Calculated properties

Crystal	Symmetry	Functional	Remark	Energy of mixing from CaPbTe2 and CaPbS2 in the P4/mmm structure [meV/atom]
Pb$_2$Ca$_2$Te$_3$S	I4/mmm	MS0	doubtful: the cell and its end members may not have kept one structure	41.90